Calculated properties

Ge$_{4}$C(110) slab (No. 12), film thickness 14.4 Å
functional: HSE06
conduction band minimum below the vacuum level: 4.20 eV

B$_{2}$NP(110) slab (No. 26), film thickness 10.0 Å
functional: WC
conduction band minimum below the vacuum level: 4.18 eV